{"compound": "4H-SiC", "system": "complex of Si-site Ga and Si-site Mg, 4H polytype, charge 0, spin 3/2, on the hexagonal site of Si and the quasi-cubic site of Si, about Cs symmetry, nucleus: C with 3 Si at 1.86 Å and 1 Mg at 2.17 Å, 3.34 Å from the atom with the most spin", "method": "DFT-HSE06", "¹³C hyperfine A-tensor eigenvalue closest to zero [MHz]": 2.79, "principal ¹³C hyperfine coupling constant of intermediate magnitude [MHz]": 2.85, "¹³C hyperfine principal value Azz (largest in magnitude) [MHz]": 40.6, "core polarisation term of the ¹³C isotropic HFCC [MHz]": -15.1}
{"compound": "C", "space_group": "Fd-3m", "system": "Mg on C's site next to O on C's site, charge -1, spin 1/2, about Cs symmetry, nucleus: C with 3 C at 1.48 to 1.50 Å and 1 Mg at 2.55 Å, with the most spin", "method": "DFT-HSE06", "¹³C hyperfine A-tensor eigenvalue closest to zero [MHz]": 74.0, "principal ¹³C hyperfine coupling constant of intermediate magnitude [MHz]": 74.6, "¹³C hyperfine principal value Azz (largest in magnitude) [MHz]": 308, "core polarisation term of the ¹³C isotropic HFCC [MHz]": -93.2}
{"compound": "α-Al₂O₃", "system": "complex of Al-site C and O-site F, charge +1, spin 1/2, about C1 symmetry, nucleus: C with 3 O at 1.39 to 1.40 Å, part of the defect and with the most spin", "method": "DFT-HSE06", "¹³C hyperfine A-tensor eigenvalue closest to zero [MHz]": 305, "principal ¹³C hyperfine coupling constant of intermediate magnitude [MHz]": 306, "¹³C hyperfine principal value Azz (largest in magnitude) [MHz]": 546, "core polarisation term of the ¹³C isotropic HFCC [MHz]": -87.8}
{"compound": "HfO₂", "space_group": "Pca2₁, #29", "system": "complex of O-site C and O-site N, charge 0, spin 1/2, on the O site with 4 Hf at a mean 2.18 Å and the O site with 4 Hf at a mean 2.18 Å, about C1 symmetry, nucleus: C with 1 N at 1.45 Å and 4 Hf at 2.18 to 2.57 Å, part of the defect and with the most spin", "method": "DFT-HSE06", "remark": "the electron may be partly the host's own", "¹³C hyperfine A-tensor eigenvalue closest to zero [MHz]": -6.90, "principal ¹³C hyperfine coupling constant of intermediate magnitude [MHz]": -9.12, "¹³C hyperfine principal value Azz (largest in magnitude) [MHz]": 146, "core polarisation term of the ¹³C isotropic HFCC [MHz]": -59.1}